Computed values

Q: What does r²SCAN give for Nb4Pt (Fmmm)?
A: The electronic density of states near the Fermi level (within about 0.2 eV) is 1.035 states/eV per atom.

Q: What does HSE give for La3GeS2(001) (Immm, no. 71) (6.3 Å thick film)?
A: The electronic density of states near the Fermi level (within about 0.2 eV) is 0.371 states/eV per atom.

Task: estimate the r²SCAN result for MgSn5(10-10) (P-62m, no. 189) (4.9 Å thick film) (remark: doubtful).
Answer: electronic density of states near the Fermi level (within about 0.2 eV) 0.730 states/eV per atom

Task: estimate the GGA-PBEsol result for ScV2(101) (I4/mmm, no. 139) (9.0 Å thick film).
Answer: electronic density of states near the Fermi level (within about 0.2 eV) 1.177 states/eV per atom

Task: estimate the DFT-LDA result for MoCo5(10-10) (P-62m, no. 189) (3.8 Å thick film).
Answer: electronic density of states near the Fermi level (within about 0.2 eV) 2.063 states/eV per atom, spin polarization P close to the Fermi level -46.41 % and largest on-site spin moment 1.427 μ_B

Task: estimate the HSE12 result for TiTa2NbMo4(11-20) (R-3m, no. 166) (6.8 Å thick film).
Answer: electronic density of states near the Fermi level (within about 0.2 eV) 0.715 states/eV per atom

Task: estimate the HSE result for the (11-20) surface of Ti2CSb (R-3m) (4.8 Å film).
Answer: electronic density of states near the Fermi level (within about 0.2 eV) 0.508 states/eV per atom

Q: What does GGA-PBEsol give for Mg2Pd3Sn(10-10) (P-3m1, no. 164) (11.7 Å thick film)?
A: The electronic density of states near the Fermi level (within about 0.2 eV) is 0.377 states/eV per atom.

Q: What does HSE12s give for ZrPd5In4 (P4/mmm, no. 123)?
A: The electronic density of states near the Fermi level (within about 0.2 eV) is 0.301 states/eV per atom.

Q: What does AM05 give for the (100) surface of CaRuAsF (P4/nmm) (12.1 Å film)?
A: The electronic density of states near the Fermi level (within about 0.2 eV) is 0.324 states/eV per atom.

Task: estimate the WC result for PtCuGa4(101) (P4/mmm, no. 123) (10.1 Å thick film).
Answer: electronic density of states near the Fermi level (within about 0.2 eV) 0.387 states/eV per atom

Task: estimate the r²SCAN+SOC result for Au3Cu7(100) (C2/m, no. 12) (13.3 Å thick film) (remark: doubtful).
Answer: electronic density of states near the Fermi level (within about 0.2 eV) 0.257 states/eV per atom